Simulation summary

Fe-doped monoclinic ZrO2 (P21/c) with Fe on 18.8% of cation sites and charge-compensating vacancies on 4.69% of O sites, σ = 0, single SQS configuration, Zr26Fe6O61
functional: r²SCAN+rVV10
remark: an electronic state is unsure
monoclinic β angle: 99.4 °
crystal volume per cation-sublattice site: 34.47 Å^3
spin-only net moment per cell, calculation started from ferromagnetic alignment: 30 μB

Pb-doped monoclinic ZrO2 (P21/c) with Pb on 3.12% of cation sites and charge-compensating vacancies on 1.56% of O sites, σ = 0, single SQS configuration, Zr31PbO63
functional: r²SCAN+rVV10
monoclinic β angle: 98.8 °
crystal volume per cation-sublattice site: 35.08 Å^3

monoclinic HfO2, space group P21/c, with Sn substituted on 25% of the cation sublattice, σ = 0, single SQS configuration, Hf24Sn8O64
functional: r²SCAN+rVV10
monoclinic β angle: 97.9 °
crystal volume per cation-sublattice site: 34.60 Å^3

ZrO2:In,Ta (6.25 and 6.25 cat%, respectively) in the monoclinic P21/c phase, σ = 0, single SQS configuration, Zr28In2Ta2O64
functional: r²SCAN+rVV10
monoclinic β angle: 99.0 °
crystal volume per cation-sublattice site: 34.89 Å^3

La-doped monoclinic HfO2 (P21/c) with La on 18.8% of cation sites and charge-compensating vacancies on 4.69% of O sites, σ = 0, single SQS configuration, Hf26La6O61
functional: r²SCAN+rVV10
monoclinic β angle: 97.4 °
crystal volume per cation-sublattice site: 36.27 Å^3

Sm-doped monoclinic ZrO2 (P21/c) with Sm on 12.5% of cation sites and charge-compensating vacancies on 3.12% of O sites, σ = 0, single SQS configuration, Zr28Sm4O62
functional: r²SCAN+rVV10
monoclinic β angle: 98.6 °
crystal volume per cation-sublattice site: 36.00 Å^3

Yb-doped monoclinic ZrO2 (P21/c) with Yb on 18.8% of cation sites and charge-compensating vacancies on 4.69% of O sites, σ = 0, single SQS configuration, Zr26Yb6O61
functional: r²SCAN+rVV10
remark: the monoclinic phase is strongly distorted
monoclinic β angle: 97.9 °
crystal volume per cation-sublattice site: 35.52 Å^3

monoclinic (P21/c) Hf0.5Zr0.5O2 with Y on 3.12% of the cation sites and H on 1.56% of the anion sites, stress-free, one quasi-random Zr16Hf15YO63H cell
functional: r²SCAN+rVV10
monoclinic β angle: 99.2 °
crystal volume per cation-sublattice site: 34.81 Å^3